Calculated properties

We ran r2SCAN+U on MnFe2Sb2(PO4)5(SO4) [P1] and found that its bulk modulus is 64 GPa. We ran HSE06 on La2O7Si2 [P2_1/c] (remark: without LO-TO splitting) and found that its highest-frequency Γ mode without LO–TO splitting is 1035 cm⁻¹.